At the r2SCAN+rVV10 level, LiFeF4 (I4_1md, tetragonal) shows a maximum magnetic moment on an individual atom of 3.95 Bohr magnetons, a volume magnetization μ_0M of 0.00 T and a FM stabilisation energy against the most favourable competing order of -67 meV per magnetic atom.
According to HSE, CsRbMoO4 (Pnma, orthorhombic) has a calculated minimum direct energy gap of 6.27 eV and a crystal density of 4.00 g/cm³.
At the r²SCAN level, CsRh3SnS2 (R-3m, rhombohedral) shows a net magnetic moment μ of 0.0 μB/atom.
According to GGA-PBE, GeAs2O4F2 (C2/c, monoclinic) has a crystal density of 3.16 g/cm³, a ΔE vs. competing phases of -5 meV atom⁻¹ and a cohesive energy E_c of 4.34 eV per atom.
At the r2SCAN+rVV10 level, PbThF6 (P-6m2, hexagonal) shows an E_f of -3.7 eV per atom.
At the r²SCAN level, Ba3P4 (Fdd2, orthorhombic) shows an E_f of -1.2 eV per atom.
According to r2SCAN+D3, LaOI (P4/nmm) has an E_f of -3.1 eV per atom.
According to GGA-PBE, BaI9 (Cm, monoclinic) has a V/N of 143 Å^3/atom.